{"compound": "Cs2InSb2", "space_group": "No. 62", "method": "r2SCAN+rVV10", "formation energy from the elements [eV per atom]": -0.6}
{"compound": "trirutile Cr2MoO6", "method": "r2SCAN+U", "min ω_opt(Γ) [cm-1]": 105}
{"compound": "(NO)(PF6)", "space_group": "No. 7", "method": "r2SCAN+rVV10", "bulk elastic modulus [GPa]": 23}
{"compound": "PbHfO3", "space_group": "No. 161", "method": "DFT-r2SCAN", "density ρ [g/cm3]": 10.11, "formation energy with respect to competing phases [meV atom⁻¹]": 18, "cohesive energy of the solid [eV per atom]": 6.30}
{"compound": "BeGeS2Cl2", "space_group": "No. 122", "method": "DFT-r2SCAN", "modulus of rigidity (G) [GPa]": 9, "Young's modulus of elasticity [GPa]": 21}
{"compound": "HfTi5B4N4", "space_group": "No. 166", "method": "DFT-r2SCAN", "net magnetic moment μ [μB per atom]": 0.0}
{"compound": "LiIrMo3O8", "space_group": "P63mc", "system": "(11-20) surface", "method": "r2SCAN+U", "ionization energy [eV]": 5.9}
{"compound": "behierite (TaBO4)", "system": "temperature: 300, mass of: Ta, mass: 92.9", "method": "Boltzmann equation in r2SCAN, with Ta's mass set to 92.9", "wave-like tunneling fraction of the lattice thermal conductivity at 300 K from the Boltzmann transport equation in r2SCAN with the mass of one element altered [%]": 0.99, "r2SCAN BTE 4ph share of heat-carrying phonon scattering at T = 300 K with mass substitution on one element [%]": 2.1, "κ-weighted median phonon MFP at 300 K with mass substitution on one element (Boltzmann transport, r2SCAN meta-GGA) [nm]": 137.4, "lattice thermal conductivity along the a axis at 300 K from the Boltzmann transport equation in r2SCAN with the atomic mass of one element changed [W m-1 K-1]": 43.34, "κl,b (300 K, BTE, r2SCAN, mass substitution on one element) [W m-1 K-1]": 43.34, "κL along c at 300 K (r2SCAN BTE, mass of one atomic species changed) [W m-1 K-1]": 55.56}
{"compound": "InSbTe3", "space_group": "No. 160", "method": "DFT-r2SCAN", "bulk elastic modulus [GPa]": 19}
{"compound": "Fe2RuTe3Se3", "space_group": "Pmn21", "method": "r2SCAN+rVV10", "volume [Å3/atom]": 19}
{"compound": "bcc Hg(310)", "method": "DFT-r2SCAN", "vacuum work function [eV]": 4.3, "measured": "Hg (solid, R-3m): work function = 4.49 eV"}
{"compound": "ZrPt3", "space_group": "No. 194", "method": "r2SCAN+rVV10", "bulk elastic modulus [GPa]": 249}
{"compound": "Li2MgMo6CN8", "space_group": "No. 160", "method": "linear response in r2SCAN", "dimensionless e-ph coupling constant": 0.30}
{"compound": "RaAg2GeO4", "space_group": "I222", "method": "DD-r2SCANH with spin-orbit coupling", "lowest direct band-to-band transition energy minus band gap in DD-r2SCANH [eV]": 1.11}
{"compound": "CaLa3Rh4O14", "space_group": "No. 51", "method": "r2SCAN+DMFT at 600 K", "relative change in resistivity for a tenfold reduction in the assumed scattering rate [%]": 36, "κel (DMFT, PM phase, T = 600 K) [W m-1 K-1]": 3.6}
{"compound": "CuPdO2", "space_group": "No. 98", "system": "temperature: 300", "method": "DFT-HSE06", "HSE06-BTE ratio of four-phonon to total scattering for heat-conducting modes at T = 300 K [%]": 8.1, "phonon mean free path at 50% cumulative lattice thermal conductivity at 300 K (BTE, HSE06) [nm]": 229.7, "HSE06 isotope effect P = κ_pure/κ_nat − 1 on the lattice thermal conductivity at 300 K [%]": 6.8}
{"compound": "Cs2SrGeO4", "space_group": "No. 14", "method": "DFT-r2SCAN", "bulk elastic modulus [GPa]": 46}
{"compound": "ZnO2", "space_group": "Pa-3", "method": "r2SCANh", "remark": "without LO-TO splitting", "ω_max(Γ) [cm-1]": 933}
{"compound": "MgNb6O16", "space_group": "No. 1", "system": "temperature: 300", "method": "Boltzmann equation in r2SCAN", "average κL (r2SCAN, 300 K) [W m-1 K-1]": 2.04, "worst-direction phonon thermal conductivity kph at 300 K (Boltzmann transport, r2SCAN) [W m-1 K-1]": 1.48, "ratio of κL in the most conductive direction to that in the least conductive at 300 K (Boltzmann transport, r²SCAN)": 1.73, "mode-averaged phonon linewidth normalized by frequency at 300 K with the r2SCAN meta-GGA [%]": 4.7, "off-diagonal fraction κOD/κL at 300 K (BTE, r2SCAN) [%]": 36.89}
{"compound": "Cr3N2", "space_group": "No. 139", "method": "DFT-r2SCAN", "bulk elastic modulus [GPa]": 187}
{"compound": "In4TeSe2", "space_group": "No. 58", "method": "r2SCAN+rVV10", "bulk elastic modulus [GPa]": 32}
{"compound": "NaBiTe2", "space_group": "Fd-3m", "system": "temperature: 300", "method": "derived from AMSET without the carriers' screening of phonons (r2SCAN's bands fitted to HSE06's, with spin-orbit coupling), and from the phonons' Boltzmann equation (r2SCAN+rVV10)", "p-type zT_max at 600 K with κ_lat extrapolated from 300 K": 0.88}
{"compound": "CoCuAl3", "space_group": "No. 164", "method": "DFT-r2SCAN", "density ρ [g/cm3]": 4.87, "formation energy with respect to competing phases [meV atom⁻¹]": 6, "cohesive energy of the solid [eV per atom]": 4.25, "N(EF) [per eV per atom]": 0.23}
{"compound": "Ir2P", "space_group": "Fm-3m", "system": "(100) surface", "method": "DFT-PBEsol", "vacuum work function [eV]": 5.2}